HSE06 on r2SCAN+rVV10 geometries gives perovskite BaTiO3 with 1 Ca for Ba in 8 formula units (stress-free) (remark: not checked against measurements) an energy relative to 0.875 perovskite BaTiO3 + 0.125 perovskite CaTiO3 of 58 meV per formula unit.